Computed values

carbon-depositing step CCO* → CO* + C* on the (321) face of molybdenum / harmonic transition-state theory on r²SCAN+rVV10//rev-vdW-DF2 (remark: the same calculation in rev-vdW-DF2 missed its lab check on barriers) / log10 of the forward rate coefficient in s⁻¹ at 200 °C 2.9 / log10 of the forward rate coefficient in s⁻¹ at 300 °C 4.7 / log10 of the forward rate coefficient in s⁻¹ at 400 °C 6.0 / log10 k_b (s⁻¹ per site, unit coverages) at 300 °C 4.3
the reaction cyclo[C(CH3)(SiCl2)CHCHCHCH]* → (MeCp)* + SiCl2* on Si-terminated PtSi(011) (axes b < a < c) / harmonic transition-state theory on RPBE//rev-vdW-DF2 (remark: a much lower path may exist) / log10 of the forward rate coefficient in s⁻¹ at 200 °C 0.7 / log10 of the forward rate coefficient in s⁻¹ at 300 °C 3.1 / log10 of the forward rate coefficient in s⁻¹ at 400 °C 4.8 / log10 k_b (s⁻¹ per site, unit coverages) at 300 °C 2.1
Al(C₂H₅)₂Cl(ads) → Al(C₂H₅)Cl(ads) + C₂H₅(ads) on mixed-terminated (Al/Co) CoAl(110) / harmonic transition-state theory on rev-vdW-DF2 (remark: this method missed its lab check on barriers) / log10 of the forward rate coefficient in s⁻¹ at 200 °C 11.9 / log10 of the forward rate coefficient in s⁻¹ at 300 °C 12.0 / log10 of the forward rate coefficient in s⁻¹ at 400 °C 12.0 / log10 k_b (s⁻¹ per site, unit coverages) at 300 °C 7.2 / log10 of the fraction of gas-phase collisions with the surface that lead to reaction at 300 °C 0.0
reaction of Si₃H₈* with F* to form SiH₃SiH₂SiH₂* and HF* on Si-terminated C49-TiSi₂(021) (cell with a < c < b) / harmonic transition-state theory on rev-vdW-DF2 (remark: this method missed its lab check on barriers; an adsorbate has partly split; the surface itself rearranges; a lower path, on which other bonds change too, may exist; a much lower path may exist) / log10 of the forward rate constant in s⁻¹ at 200 °C, per site at unit coverages -10.3 / log10 of the forward rate constant in s⁻¹ at 300 °C, per site at unit coverages -6.2 / log10 of the forward rate constant in s⁻¹ at 400 °C, per site at unit coverages -3.3
the reaction chain-C6* → CCCC* + C2* on Si-terminated tetragonal WSi2(112), chain-C6: a chain of bare carbon atoms / harmonic transition-state theory on optB88-vdW//rev-vdW-DF2 (remark: the same calculation in rev-vdW-DF2 missed its lab check on barriers) / log10 of the forward rate coefficient in s⁻¹ at 200 °C -10.0 / log10 of the forward rate coefficient in s⁻¹ at 300 °C -5.7 / log10 of the forward rate coefficient in s⁻¹ at 400 °C -2.7 / log10 k_b (s⁻¹ per site, unit coverages) at 300 °C 4.8
elementary step SiBrI₂* → SiI₂* + Br* on the Si-terminated (210) surface of TiSi (cell with b < c < a) / harmonic transition-state theory on rev-vdW-DF2 (remark: this method missed its lab check on barriers; no saddle was found on the path) / log10 of the forward rate coefficient in s⁻¹ at 200 °C 12.5 / log10 of the forward rate coefficient in s⁻¹ at 300 °C 12.7 / log10 of the forward rate coefficient in s⁻¹ at 400 °C 12.8
reaction Rh(cyclo[CCHCHCHCH])* → Rh* + cyclo[CCHCHCHCH]* on Si-terminated MnP-type RhSi(011) (axes b < a < c) / harmonic transition-state theory on rev-vdW-DF2 (remark: this method missed its lab check on barriers; the saddle has no imaginary mode on a rigid slab) / log10 of the forward rate coefficient in s⁻¹ at 200 °C -3.7 / log10 of the forward rate coefficient in s⁻¹ at 300 °C -0.7 / log10 of the forward rate coefficient in s⁻¹ at 400 °C 1.4 / log10 k_b (s⁻¹ per site, unit coverages) at 300 °C 8.9
ScCp2Cl* + AlI₂* → ScCp2* + AlClI₂* on the Al/Sc-terminated Al₃Sc(111) surface / harmonic transition-state theory on RPBE//rev-vdW-DF2 / log10 of the forward rate constant in s⁻¹ at 200 °C, per site at unit coverages 6.6 / log10 of the forward rate constant in s⁻¹ at 300 °C, per site at unit coverages 7.7 / log10 of the forward rate constant in s⁻¹ at 400 °C, per site at unit coverages 8.4 / log10 k_b (s⁻¹ per site, unit coverages) at 300 °C 11.4
reaction Ru(MeCp)* + O* → Ru(cyclo[C(CH2)CHCHCHCH])* + OH* on Ru(0001) / harmonic transition-state theory on RPBE//rev-vdW-DF2 (remark: no saddle was found on the path) / log10 of the forward rate constant in s⁻¹ at 200 °C, per site at unit coverages -3.0 / log10 of the forward rate constant in s⁻¹ at 300 °C, per site at unit coverages -0.2 / log10 of the forward rate constant in s⁻¹ at 400 °C, per site at unit coverages 1.9 / log10 k_b (s⁻¹ per site, unit coverages) at 300 °C 10.1
the reaction CF3C(O)2CHC(O)CF2O* → CF3C(O)2CHC(O)CFO* + F* on Cu(111) / harmonic transition-state theory on RPBE//rev-vdW-DF2 (remark: the saddle is mainly another motion than the bond's breaking) / log10 of the forward rate coefficient in s⁻¹ at 200 °C 10.8 / log10 of the forward rate coefficient in s⁻¹ at 300 °C 11.1 / log10 of the forward rate coefficient in s⁻¹ at 400 °C 11.3 / log10 k_b (s⁻¹ per site, unit coverages) at 300 °C 3.4
dissociation of adsorbed cyclo[CCCH₂CH₂CCHCHCH₂] into cyclo[CCCH₂CHCCHCHCH₂]* and H* on Rh(211) / harmonic transition-state theory on optB88-vdW//rev-vdW-DF2 (remark: the same calculation in rev-vdW-DF2 missed its lab check on barriers) / log10 of the forward rate coefficient in s⁻¹ at 200 °C 6.9 / log10 of the forward rate coefficient in s⁻¹ at 300 °C 8.0 / log10 of the forward rate coefficient in s⁻¹ at 400 °C 8.8 / log10 k_b (s⁻¹ per site, unit coverages) at 300 °C 6.1
CH₃CH(OH)CH₂NCH₂* dissociation to CH₃CH(O)CH₂NCH₂* + H* on Ni-terminated δ-Ni₂Si(100) (cell axes ordered b < a < c) / harmonic transition-state theory on r²SCAN+rVV10//rev-vdW-DF2 (remark: the same calculation in rev-vdW-DF2 missed its lab check on barriers) / log10 of the forward rate coefficient in s⁻¹ at 200 °C 4.9 / log10 of the forward rate coefficient in s⁻¹ at 300 °C 6.0 / log10 of the forward rate coefficient in s⁻¹ at 400 °C 6.9 / log10 k_b (s⁻¹ per site, unit coverages) at 300 °C 1.1 / log10 of the fraction of gas-phase collisions with the surface that lead to reaction at 300 °C 0.0
the reaction Al(CH3CH(CH2)CH3)Cl* → AlCl* + CH3CH(CH2)CH3* on Al-terminated RuAl(100) / harmonic transition-state theory on optB88-vdW//rev-vdW-DF2 (remark: the same calculation in rev-vdW-DF2 missed its lab check on barriers) / log10 of the forward rate coefficient in s⁻¹ at 200 °C 4.7 / log10 of the forward rate coefficient in s⁻¹ at 300 °C 6.2 / log10 of the forward rate coefficient in s⁻¹ at 400 °C 7.2 / log10 k_b (s⁻¹ per site, unit coverages) at 300 °C 7.8
the reaction cyclo[CH2CH2CH2CH2CH]* → cyclo[CH2CH2CH2CHCH]* + H* on Si-terminated HfSi(210) (axes b < c < a) / harmonic transition-state theory on r²SCAN+rVV10//rev-vdW-DF2 (remark: the same calculation in rev-vdW-DF2 missed its lab check on barriers) / log10 of the forward rate coefficient in s⁻¹ at 200 °C 9.5 / log10 of the forward rate coefficient in s⁻¹ at 300 °C 10.1 / log10 of the forward rate coefficient in s⁻¹ at 400 °C 10.6 / log10 k_b (s⁻¹ per site, unit coverages) at 300 °C 9.2
Langmuir–Hinshelwood step TaCl* + H* → Ta* + HCl* on Al-terminated Al₃Ta(110) / harmonic transition-state theory on RPBE//rev-vdW-DF2 (remark: a lower minimum lies just before the saddle) / log10 of the forward rate constant in s⁻¹ at 200 °C, per site at unit coverages -8.2 / log10 of the forward rate constant in s⁻¹ at 300 °C, per site at unit coverages -4.4 / log10 of the forward rate constant in s⁻¹ at 400 °C, per site at unit coverages -1.8
dissociation of adsorbed TiBr₂ into TiBr* and Br* on Al-terminated Al₃Ti(110) / harmonic transition-state theory on rev-vdW-DF2 (remark: this method missed its lab check on barriers; the program warned about an electronic state) / log10 of the forward rate coefficient in s⁻¹ at 200 °C 4.7 / log10 of the forward rate coefficient in s⁻¹ at 300 °C 6.1 / log10 of the forward rate coefficient in s⁻¹ at 400 °C 7.0 / log10 k_b (s⁻¹ per site, unit coverages) at 300 °C 11.3